First-principles data

| Crystal | Case | Theory | Remark | one third of the trace of the 29Si hyperfine tensor A, atom with the most spin, charge state -1 [MHz] |
|---|---|---|---|---|
| interstitial O near the interface of SiO2 on Si(001) under 1.5% biaxial compression | 0.1 Å into the Si from interface 1, bonded to 2 Si at charge 0, bonded to 2 Si at charge -2 | HSE06 | one site in one model; its rebonding leaves an atom further out short of a bond; this method missed its lab check | -343.5 |